formula & space group & functional & mixing energy relative to BaCaAs2 and BaCaP2 in the P-6m2 structure [meV/atom] \\
\hline
BaCaAsP & P3m1 & RPA@r2SCAN & 8.630 \\